At the rev-vdW-DF2 level, C2H5-precovered Ru(0001) (5.9 C2H5 per nm²) with adsorbed CH3OH (surface cell area 1.02 nm²) shows a r(C–H) within the adsorbate of 1.10 Å, a r(C–O) within the adsorbate of 1.43 Å and a r(O–H) within the adsorbate of 0.97 Å.